r2SCAN meta-GGA run on La1 Nb2 O8 Y1 in C2, neutral vacant niobium site (site 2 of 2), 24-atom supercell, elemental reference states finished: formation energy = 17.5 eV
r2SCAN meta-GGA run on Hf3ZrC4 in Pmmm, V substituting for Zr, 1 in 4 finished: lattice constant a = 3.272 Å, lattice constant b = 4.626 Å, lattice constant c = 6.544 Å, mean distance from the doped site to its 6 nearest neighbours = 2.244 Å, change in volume per atom = -1.998 %
GGA-PBE run on Sn2GePb in P3m1, (11-20) surface, 9.2 Å film finished: work function = 3.9 eV
r2SCAN meta-GGA run on Mn3Fe3Co2 in P-4m2, Ag substituting for Mn (next to 4 Fe and 4 Mn), 1 in 12 finished: density of states within about 0.4 eV of the Fermi level = 0.690 states/eV per atom, spin polarisation near the Fermi level = -13.79 %, net spin moment of the cell = 81.02 μB, largest spin moment on one atom = 3.278 μB